formula; symmetry; system; functional; remark; result
substitutional hydrogen on an oxygen site, H_O, in amorphous indium gallium magnesium oxide (In:Ga:Mg = 1:1:1); -; charge 0, with H bonded to Ga at 1.62 Å, Ga at 2.12 Å, Mg at 2.18 Å, and 2.48 Å from the nearest O; r2SCAN; a learned potential made the glass; QTAIM charge of H -0.49 e
H-occupied O vacancy in amorphous Sn-Zn oxide with Sn:Zn = 1:2; -; charge 0, with H bonded to Zn at 1.64 Å, Zn at 1.91 Å, and 2.48 Å from the nearest O; r2SCAN; a learned potential made the glass; QTAIM charge of H -0.44 e
gallium nitride; P63mc, no. 186; brittle cleavage on a (10-10) plane containing an interstitial hydrogen layer, wurtzite structure, 12.09 H per nm² or 2 per primitive cell of the plane, neutral cell, cut between atomic planes 1.84 Å apart, with Ga and N outermost on both sides, with H in the crystal before cleaving; r2SCAN; the guests' form in the crystal is probably only metastable; "H QTAIM charge (lower of 2 unique values) 0.35 e; net Bader charge of hydrogen, the higher of its 2 different values 0.36 e; d_min(H–N), lower of 2 distinct values 1.015 Å; nearest-neighbor H–N distance (larger of 2 distinct values) 1.027 Å; expansion perpendicular to the sheet 1.01 Å"
titanium silicon carbide; P63/mmc, no. 194; H bound to the Si vacancy, H next to 3 Ti; r2SCAN; -; "QTAIM atomic charge q(H) -0.60 e; H Bader volume 7.4 Å^3"
an O vacancy holding one H in amorphous Ga-Sn-Zn oxide (Ga:Sn:Zn = 1:2:4); -; charge 0, with H bonded to Ga at 1.55 Å, and 2.78 Å from the nearest O; r2SCAN; a learned potential made the glass; QTAIM charge of H -0.38 e